DFT results

Crystal	System	Method	Remark	Initial-state O 1s binding-energy shift (relative to its element's mean in the defect-free film) [eV]	Initial-state O 1s binding-energy shift (relative to the same atom without the defect) [eV]
non-crystalline InGaZnO4	O atom (bonded to 1 Ga and 2 Zn; 2.55 Å from the defect) at interstitial H (charge -1; as H on metal; nearest metals Zn at 1.7 Å, Zn at 1.7 Å, Zn at 2.6 Å, Zn at 2.8 Å and Zn at 3.3 Å)	r2SCAN meta-GGA	not checked against measurements; a learned potential made the glass; usually not the lowest form at this charge; includes a lasting rearrangement of the glass; without the cell's charged background, about 0.2 eV higher per unit of positive charge; with the core hole its sign may differ	-0.41	-0.20